- cubic boron arsenide, P in an interstitial position (Pᵢ), charge +1: DFT-HSE06 (remark: from a small supercell, whose images affect the defect strongly) minimum phosphorus–boron separation r_min 1.78 Å, k_stretch(P–B) for the nearest B 23.6 eV/Å², separation between the phosphorus atom and each of its 2 nearest arsenic atoms 2.21 Å, P–As stretching force constant for the 2 nearest As neighbors 12.8 eV/Å², distance from P to each of its 2nd to 3rd closest B neighbors 2.56 Å, P–B stretching force constant for the 2nd to 3rd nearest B atoms 1.9 eV/Å²